Computed values

crystal, space group, functional, formation energy per atom [eV/atom]
As3GaIn3P, No. 6, DFT (PBEsol), -0.2